Compound, Symmetry, Functional, Atomic volume [Å^3/atom]
cubic Zn3PbTe4, "P-43m, no. 215", hybrid DFT (HSE06), 33.4